compound & space group & theory & result \\
\hline
tetragonal BaSrNi4V4O16 & I-4c2, No. 120 & r2SCAN+U & hole effective mass in the ab plane 15 m0; mh* (∥ c) 16 m0 \\
cubic Er4RhIn & F-43m, No. 216 & r2SCAN meta-GGA & electron population outside the atomic regions per formula unit 0.02 \\